## tetragonal CuInSe2(101) with a hexagonal CdS(10-10) overlayer
HSE06 results
remark: this method missed its lab check
VBO (film relative to the substrate): -1.51 eV
CBO (film relative to the substrate): -0.06 eV
observed: the interface of CdS with CuInSe2: valence band offset 0.8 eV (CuInSe2's edge is the higher, polycrystal, Cu-poor CuInSe2 film surface, chemical bath deposited CdS with S/Se intermixing, photoelectron spectroscopy), conduction band offset 0.31 eV (in size, (001) face, CdS on decapped CuInSe2(001), photoemission)

## Im-3m Nb(110) on Pmmn CrSBr(001)
r2SCAN+rVV10 results
closest atomic contact across the interface: 2.75 angstrom
interface dipole: -0.80 eV

## Zn(0001) on a VN(001) (rock salt structure) substrate
r2SCAN+rVV10 results
ideal work of separation: 1.04 J/m²
work of adhesion (limited to the metal's work of cohesion): 1.04 J/m²
interfacial spacing d: 2.58 angstrom

## Au(001) on a HfO2(001) (tetragonal zirconia structure) substrate
r2SCAN+rVV10 results
remark: this method failed a lab check: a work of adhesion's change between two substrates
ideal work of separation: 0.65 J/m²
work of adhesion (limited to the metal's work of cohesion): 0.65 J/m²
angle of contact: 122 deg

## CoAl(110) on a C(001) (diamond structure) substrate
r2SCAN+rVV10 with HSE06 band edges results
Φ_Bn: 4.34 eV

## orthorhombic W2C(101) on top of β-YSF(0001)
r2SCAN+rVV10 results
remark: this method failed a lab check: work of separation
ideal work of separation: 1.24 J/m²

## 1L-arsenene supported on Co(0001)
r2SCAN+rVV10 results
unrelaxed work of separation W_sep: 1.522 J/m²
height of the monolayer above the substrate surface: 2.227 angstrom
contact work function: 5.102 eV
change in E_vac after adding the 2D layer: -0.669 eV

## fcc Ni(111) on top of cubic BeSe(111)A
r2SCAN+rVV10 results
closest atomic contact across the interface: 2.22 angstrom
interface dipole: 1.21 eV

## Nb3Au2 on Cd2SeTe(001)
r2SCAN with HSE06 band edges results
remark: this method failed its lab check
Φ_Bn: 0.04 eV
Φ_Bp: 1.05 eV

## cubic LaPd3(100) on top of TaN(10-10) (P-6m2)
r2SCAN+rVV10 results
ideal work of separation: 2.34 J/m²
closest atomic contact across the interface: 2.12 angstrom
CPD: -0.52 eV

## P-4m2 Ga2AsP(112) [zincblende (110)] on I-42d CuInS2(110), fit 2
r2SCAN+rVV10 with dielectric-dependent hybrid r2SCAN band edges results
remark: not checked against measurements
VBO (film relative to the substrate): 0.20 eV
CBO (film relative to the substrate): 0.89 eV

## Mg2Cu contact on In2AsP(001)
r2SCAN with HSE06 band edges results
remark: this method failed its lab check
Φ_Bn: -0.34 eV
Φ_Bp: 1.09 eV

## TaPt3 contact on InGaAs2(110)
r2SCAN with HSE06 band edges results
remark: this method failed its lab check
Φ_Bn: 0.01 eV
Φ_Bp: 0.51 eV

## AlN/In0.25Al0.75N heterostructure, coherently strained to (0001)-oriented GaN
HSE06 + spin-orbit coupling results
CBO (second layer relative to the first layer): -1.255 eV
theoretical bandgap of the first layer: 5.080 eV
theoretical bandgap of the second layer: 3.569 eV

## fcc Ni(111) on top of hexagonal Re(0001)
r2SCAN+rVV10 results
ideal work of separation: 4.78 J/m²
closest atomic contact across the interface: 2.41 angstrom
CPD: 0.03 eV

## rhombohedral Ga2O3(10-11) with a monoclinic CaGa4O7(20-1) overlayer
r2SCAN+rVV10 with HSE06 band edges results
VBO (film relative to the substrate): 0.63 eV
CBO (film relative to the substrate): 0.48 eV

## cubic InAs(110) on top of chalcopyrite ZnSnSb2(110)
r2SCAN+rVV10 results
work of separation W_sep: 1.31 J/m²
minimum atom–atom separation across the interface: 2.43 angstrom
interface dipole: 0.01 eV

## tetragonal CuAl2(110) on top of anti-ThCr2Si2-type La2BiO2(101)
r2SCAN+rVV10 results
ideal work of separation: 1.31 J/m²
closest atomic contact across the interface: 1.81 angstrom
CPD: 1.05 eV

## cubic GaSb(111)A on top of hexagonal WSe2(0001)
r2SCAN+rVV10 results
ideal work of separation: 0.33 J/m²
closest atomic contact across the interface: 3.46 angstrom
interface dipole: 0.13 eV

## Fd-3m LaNi2(110) on Pm-3m LaAlO3(110)
r2SCAN+rVV10 results
closest atomic contact across the interface: 1.98 angstrom
interface dipole: -1.03 eV

## amorphous Ti0.6Sr0.4O1.6 on Si
r2SCAN with hybrid band edges results
remark: a learned potential made the glass; this method failed its lab check
CBO (insulator relative to the semiconductor): 0.91 eV
VBO (semiconductor relative to the insulator): 3.591 eV

## β-Al0.5In0.5GaO3/β-In0.25Ga1.75O3 heterostructure, coherently strained to (001)-oriented β-In0.25Ga1.75O3
a dielectric-dependent hybrid + spin-orbit coupling results
remark: this method failed a lab check: barrier for holes
VBO (first layer relative to the second layer): 0.181 eV

## WRh3 contact on GaAs(001)
r2SCAN results
specific interfacial energy: 0.60 J/m²

## LaScO3/SrHfO3 on LaScO3(001)
a dielectric-dependent hybrid + spin-orbit coupling results
remark: this method failed a lab check: barrier for electrons
CBO (second layer relative to the first layer): -0.283 eV

## OsB2 contact on 6H-SiC(0001)
r2SCAN with HSE06 band edges results
remark: this method failed its lab check
Φ_Bn: 1.64 eV
Φ_Bp: 1.27 eV

## cubic CaO(100) with a spinel MgSc2S4(100) overlayer
r2SCAN+rVV10 with HSE06 band edges results
VBO (film relative to the substrate): 0.07 eV
CBO (film relative to the substrate): -2.63 eV

## Ti3Au contact on β-Ga2O3(001)
r2SCAN results
specific interfacial energy: -3.03 J/m²

## fcc Ag(111) on top of HfO2(011) (Pbca)
r2SCAN+rVV10 results
closest atomic contact across the interface: 2.29 angstrom
interface dipole: 0.46 eV

## trigonal BaMg2P2(0001) on top of zircon-type GdVO4(100)
r2SCAN+rVV10 results
ideal work of separation: 0.83 J/m²
closest atomic contact across the interface: 2.04 angstrom
interface dipole: -0.79 eV

## cubic Si(110) with a hexagonal InN(10-10) overlayer
r2SCAN+rVV10 results
remark: this method missed its lab check
VBO (film relative to the substrate): -1.20 eV
CBO (film relative to the substrate): -1.87 eV

## half-Heusler YNiSb(100) on top of cubic Ge(100)
r2SCAN+rVV10 results
ideal work of separation: 1.78 J/m²
closest atomic contact across the interface: 2.23 angstrom
interface dipole: -0.77 eV

## Pnma SrCaSn(100) on C2/c CaAl4O7(100)
r2SCAN+rVV10 results
ideal work of separation: 1.39 J/m²
closest atomic contact across the interface: 2.23 angstrom
interface dipole: -0.39 eV